HISS+SOC gives Ba₃CaSbTe₂Cl (space group Immm) a calculated band gap of 1.33 eV.
DFT (PBEsol) predicts that Sc₄TiVNi₆ (space group C2/m) (at 10 GPa) (remark: without LO-TO splitting) has a highest zone-center phonon of 307 cm⁻¹.
DFT (PBEsol) predicts that CrCdInF₆ (space group P312) has a magnetic moment of 0.33 μB per atom.
B1WC gives YHgO6I (space group P312) a calculated band gap of 2.77 eV.
hybrid DFT (HSE06) predicts that ordered ZrIn₀.₅Al₀.₅ (space group P4/mmm) (remark: without LO-TO splitting) has a highest zone-center phonon of 304 cm⁻¹.
hybrid DFT (HSE06) predicts that Ta₇Pt (space group I4/mmm) has a lowest optical phonon at the zone centre (negative if imaginary) of 98.73 cm⁻¹.
DFT (PBEsol) predicts that GaAl₂B₂P₅ (space group R3m) (remark: doubtful) has a static dielectric constant of 11.1.
AM05 predicts that MgCd₄S₂Se₃ (space group Imm2) has a calculated band gap of 1.00 eV.
hybrid DFT (HSE06) predicts that AlInGaBAs₄ (space group Pm) (at 3 GPa) has a lowest optical phonon at the zone centre (negative if imaginary) of 58.73 cm⁻¹.
DFT (PBEsol) gives magnesium metavanadate (MgV₂O₆) (space group C2/m) (-1.6% biaxial strain in the (001) plane) (remark: doubtful: this method may have relaxed the cell to another structure than the given one) a lowest optical phonon at the zone centre (negative if imaginary) of 98.81 cm⁻¹ and a mean electronic relative permittivity of 4.147.
DFT (r2SCAN) gives Sn₂Ge₃Se₂Te₃ (space group R3m) a formation energy of -0.16 eV per atom.
DFT (PBEsol) predicts that Al₂B₄N₅P (space group R3) has a calculated band gap of 3.29 eV.
PBEsol+D3(BJ)-ATM predicts that Cs₂SnCl₄IBr (space group I4mm) has a longitudinal speed of sound in a polycrystal of 2.502 km/s, a transverse speed of sound in a polycrystal of 1.373 km/s and an elastic Debye temperature of 144.5 K.
DFT (PBEsol) predicts that RbBrF2 (space group P63/mmc) has an elastic constant C44 of -0.92 GPa.
PET-MAD-S 1.6 (machine-learned potential) gives SrBeSbH (space group P3m1) (+3% uniaxial strain along [0001]) a lowest optical phonon at the zone centre (negative if imaginary) of 114.8 cm⁻¹.
DFT (PBEsol) gives Ta2Mo3Ni (space group R-3m) (on the lattice of Ta2V3Ni) a density of states within about 0.2 eV of the Fermi level of 1.017 states/eV per atom, a Drude plasma energy (mean over directions) of 4.398 eV, a Drude plasma energy (in the basal plane) of 4.572 eV, a Drude plasma energy (along c) of 4.028 eV, a resistivity times mean free path, ρλ (mean over directions) of 8.589 10⁻¹⁶ Ω m² and a resistivity times mean free path, ρλ (in the basal plane) of 8.200 10⁻¹⁶ Ω m².